DFT results

DFT (PBEsol) gives a (0 0 1) slab of Bi₂Ni (C2/m) (d_slab = 21.8 Å) a density of states within about 0.2 eV of the Fermi energy of 0.523 states/eV per atom. PBE0@PBE gives a (1 0 0) slab of CsCNS (Pnma) (d_slab = 11.9 Å) a valence band maximum below the vacuum level of 6.65 eV. r2SCAN meta-GGA gives a (1 0 0) slab of TiCdCu₂S₄ (I4̄2m) (d_slab = 8.2 Å) (remark: doubtful: it includes the strain energy of another functional's geometry) a surface energy per unit area of 0.88 J/m². DFT (PBE) gives the (010) surface of GaAl4As5 (Cm) (6.0 Å film) (remark: doubtful: it includes the strain energy of another functional's geometry) a surface energy per unit area of 0.73 J/m².